First-principles data

* defect complex of an oxygen vacancy and an added hydrogen atom near the a-Al2O3/a-InGa3Zn2O8 heterointerface, 4.9 Å into the amorphous InGa3Zn2O8 from interface 1: r²SCAN (remark: one site in one model; one charge is only metastable; the glass itself may hold the carrier; the passivant doesn't stay bonded at the defect; includes a wider rearrangement of the stack; its depth differs with its charge; the same calculation in HSE06 missed its lab check) transition level above valence band of amorphous InGa3Zn2O8 (+3/+2) 2.29 eV, transition level above valence band of amorphous InGa3Zn2O8 (+3/+1) 1.86 eV
* interstitial H near the interface of amorphous HfO2 on amorphous InGa3Zn2O8, 4.9 Å into the amorphous InGa3Zn2O8 from interface 1, bonded to 1 O at charge +1, bonded to 1 Ga + 1 Zn at charge -1: r²SCAN (remark: one site in one model; one charge is only metastable; its depth differs with its charge; the same calculation in HSE06 missed its lab check) transition level above valence band of amorphous InGa3Zn2O8 (+1/-1) 2.81 eV